Simulation summary

Crystal  Symmetry  Functional  Bulk elastic modulus [GPa]
tantalum chromium indium boride TaCr$_{2}$InB$_{4}$  Pmmm  PET-OMat-S (machine-learned potential)  174